When a B atom (in B2H6; bonded to 3 H, and to O of the surface) of reacted B2H6 (rearranged) on hydroxylated wurtzite ZnO(0001), with 5.6 bridging OH per nm² (coverage 0.92 per nm²) is calculated with r2SCAN ΔSCF on r2SCAN+rVV10 geometries (remark: its lab check passed, but had no case like this; the slab has an unscreened polarization field; the slab's own field lowers the top's lines by roughly 0.2 eV against the substrate's; other products may be lower), the B 1s core ionization energy (relative to the vacuum level of the surface with no adsorbate, calibrated using one experimental peak) is 193.60 eV. When an added B atom (bonded to 3 Si at 2.00 to 2.02 Å; 1.0 Å into the Si from the interface) at a Si dangling bond (backed by three Si, a model of the Pb1 centre) with B in place of the Si (charge -1; spin moment 1 μB; 1.0 Å into the Si from the interface) in a stack of SiO2 on Si(001) is calculated with r2SCAN ΔSCF on HSE06 geometries (remark: atoms' shifts narrowly missed their lab check; one small model of the interface; the mean of any spin-split line), the Si-VBM-referenced B 1s binding energy E_b with single-line calibration to experiment is 186.92 eV. When a B atom (bonded to 4 H and B; 1.8 Å above the adsorbate-free surface's top heavy atom) of intact adsorbed B2H6 on F-terminated monoclinic HfO2(001) (7.6 bridging F/nm²) (coverage 0.95 per nm²) is calculated with r2SCAN ΔSCF on r2SCAN+rVV10 geometries (remark: its lab check passed, but had no case like this; one of several forms of this termination; the surface is metastable, as it has a lower form; at best metastable, as a reacted form is lower), the B 1s core ionization energy (relative to the vacuum level of the surface with no adsorbate, calibrated using one experimental peak) is 196.45 eV.